Calculated properties

(10-10) surface of wurtzite ZnO with 0.7 HBr per nm² adsorbed on the bare surface, 1.34 nm² surface cell | r²SCAN+rVV10 (remark: from a provisional projection) | mean ICOHP of the intact back bonds to Zn before the modification (surface O bonded to 1 H of the added atoms) -2.56 eV | mean ICOHP of the intact back bonds to Zn after the modification (surface O bonded to 1 H of the added atoms) -1.60 eV